First-principles data

Q: What does LDA give for Al-doped polar orthorhombic (Pca2_1) Hf₀.₅Zr₀.₅O₂ with Al on 6.25% of cation sites, compensating vacancies on 1.56% and uncompensated vacancies on 1.56% of the O sites (stress-free, one quasi-random Hf15Zr15Al2O62 cell, uniform polarization reversal with the polar and spacer layers swapping roles) (remark: not checked against measurements)?
A: The switching barrier is 50.0 meV per formula unit, the energy of the reversed state relative to the start, with the dopants left in place is 39.5 meV per formula unit and the spontaneous polarization (half the charge switched along c) is 51.9 μC/cm².

Task: estimate the HSE06 on r2SCAN+rVV10 geometries result for wurtzite AlN alloyed with B at 16.7% of the cation sites ((0001) film at 0% biaxial strain, one quasi-random Al40B8N48 cell, uniform polarization reversal through the layered hexagonal structure) (remark: not checked against measurements).
Answer: switching barrier 360.9 meV per formula unit

Q: What does PBEsol give for La/Nb co-substituted Pca2₁ ZrO₂ (La on 3.12% of cation sites, Nb on 3.12% of cation sites) (stress-free, one quasi-random Zr30LaNbO64 cell, uniform polarization reversal with oxygen crossing the cation planes, through Pbcm) (remark: not checked against measurements)?
A: The switching barrier is 128.9 meV per formula unit, the energy of the reversed state relative to the start, with the dopants left in place is 0.4 meV per formula unit and the spontaneous polarization (half the charge switched along c) is 66.7 μC/cm².

Q: What does HSE06 on r2SCAN+rVV10 geometries give for polar o-ZrO₂ with 6.25% of the cations replaced by Sc and 1.56% of the O sites left vacant as compensation ((001) film at -3% biaxial strain, one quasi-random Zr30Sc2O63 cell, uniform polarization reversal with the polar and spacer layers swapping roles) (remark: not checked against measurements)?
A: The switching barrier is 38.2 meV per formula unit.

Q: What does HSE06 on r2SCAN+rVV10 geometries give for polar orthorhombic Hf₀.₅Zr₀.₅O₂ (space group Pca2₁) ((111) film at -3% biaxial strain, one quasi-random Hf16Zr16O64 cell, uniform polarization reversal through the tetragonal structure) (remark: not checked against measurements; the tetragonal structure is distorted)?
A: The switching barrier is 26.6 meV per formula unit.

Q: What does r2SCAN give for Hf₀.₅Zr₀.₅O₂:Ce (Pca2₁, Ce on 6.25% of cation sites) (stress-free, one quasi-random Hf15Zr15Ce2O64 cell, uniform polarization reversal with oxygen crossing the cation planes, through Pbcm) (remark: not checked against measurements)?
A: The switching barrier is 158.6 meV per formula unit, the energy of the reversed state relative to the start, with the dopants left in place is 0.1 meV per formula unit and the spontaneous polarization (half the charge switched along c) is 69.9 μC/cm².

Task: estimate the r2SCAN+rVV10 result for wurtzite Al0.75Sc0.25N with La on 8.33% of the cation sites ((0001) film at +1% biaxial strain, one quasi-random Al32Sc12La4N48 cell, lowest unconstrained path found for polarization reversal in 48 formula units) (remark: not checked against measurements).
Answer: switching barrier 56.2 meV per formula unit

Q: What does r2SCAN give for polar orthorhombic (Pca21) HfO2 with uncompensated vacancies on 3.12% of the O sites (stress-free, Hf32O62 cell, uniform polarization reversal with the polar and spacer layers swapping roles) (remark: not checked against measurements; another path to the same state is lower)?
A: The switching barrier is 86.2 meV per formula unit.